DFT results

Formula, Space group, Method, Result
Ba₅Ga₅As, No. 187, DFT-r2SCAN, worst-axis ρ_0λ 109 ×10⁻¹⁶ Ω m²
Pd5Pt3, I-4m2, DFT-r2SCAN, worst-axis ρ_0λ 7.09 ×10⁻¹⁶ Ω m²; transport spin polarisation 1 %
Ca₂Pt₆Si₃, No. 189, DFT-r2SCAN, worst-axis ρ_0λ 28.8 ×10⁻¹⁶ Ω m²
Hf₃CuZn₃, No. 44, DFT-r2SCAN, worst-axis ρ_0λ 26.3 ×10⁻¹⁶ Ω m²; transport spin polarisation -1 %
LaY₂InN, No. 123, DFT-r2SCAN, worst-axis ρ_0λ 25.4 ×10⁻¹⁶ Ω m²
Sc2CuSi, Amm2, DFT-r2SCAN, worst-axis ρ_0λ 42.7 ×10⁻¹⁶ Ω m²
VPtAl₂, No. 123, DFT-r2SCAN, worst-axis ρ_0λ 22.3 ×10⁻¹⁶ Ω m²
CaPdIn₆, No. 123, DFT-r2SCAN, worst-axis ρ_0λ 20.4 ×10⁻¹⁶ Ω m²
La4CoCu, P21/m, DFT-r2SCAN, worst-axis ρ_0λ 27.3 ×10⁻¹⁶ Ω m²
ScMg₂Pd₉, No. 123, DFT-r2SCAN, worst-axis ρ_0λ 10.4 ×10⁻¹⁶ Ω m²
Pd₆AuIn₂, No. 12, DFT-r2SCAN, worst-axis ρ_0λ 11.8 ×10⁻¹⁶ Ω m²
La₃Ni₇Ge₄, No. 12, DFT-r2SCAN, worst-axis ρ_0λ 31.3 ×10⁻¹⁶ Ω m²
YScC, No. 12, r2SCAN+rVV10, worst-axis ρ_0λ 76.3 ×10⁻¹⁶ Ω m²; transport spin polarisation 0.0 %
ZrFe2SiC, Cmcm, DFT-r2SCAN, worst-axis ρ_0λ 31.3 ×10⁻¹⁶ Ω m²
CaAg₄Ga₂, No. 136, DFT-r2SCAN, worst-axis ρ_0λ 15.2 ×10⁻¹⁶ Ω m²
Ti₈ZnSb₂, No. 12, DFT-r2SCAN, worst-axis ρ_0λ 44.8 ×10⁻¹⁶ Ω m²